First-principles data

| Compound | Symmetry | Case | Method | Density of states within about 0.4 eV of the Fermi level [states/eV per atom] |
|---|---|---|---|---|
| TaSi2 | P3212 | Li incorporated on the Si sublattice, 1 in 18 | DFT (LDA) | 0.277 |